r2SCAN meta-GGA gives NiFr2H2F2 (space group Fmmm, orthorhombic) a ΔH_mix relative to Fr2NiH4 (I4/mmm) and Fr2NiF4 (I4/mmm) of 23.97 meV per atom. r2SCAN meta-GGA predicts that Fr2NiHF3 (space group Fmm2) has a ΔH_mix relative to Fr2NiH4 (I4/mmm) and Fr2NiF4 (I4/mmm) of -25.16 meV per atom.